First-principles data

| Formula | System | Theory | Remark | Result |
|---|---|---|---|---|
| pristine (010) facet of Pnma NiSi (smallest lattice constant b) | surface Ni atom (bonded to 4 Si, and to N of the adsorbate; 0.1 Å above the adsorbate-free surface's top heavy atom) beside intact adsorbed benzotriazole, adsorbate coverage of 0.89 per nm² | PBEsol ΔSCF on r²SCAN+rVV10 geometries | its lab check passed, but had no case like this; the thin slab distorts; the surface is metastable, as it has a lower form; its calibration, in a metal, may not carry over | core-level Ni 2p3/2 binding energy (from the Fermi level, calibrated to one measured line) 852.89 eV |
| clean NiAl(110) | surface Ni atom (bonded to 6 Al and 4 Ni, and to C of the adsorbate; 0.1 Å above the adsorbate-free surface's top heavy atom) beside intact adsorbed Co(CO)3(NO), adsorbate coverage of 1.08 per nm² | RPBE ΔSCF on r²SCAN+rVV10 geometries | its lab check passed, but had no case like this | core-level Ni 2p3/2 binding energy (from the Fermi level, calibrated to one measured line) 853.17 eV; core-level Ni 2p3/2 binding-energy shift (relative to the substrate's own line) 0.30 eV |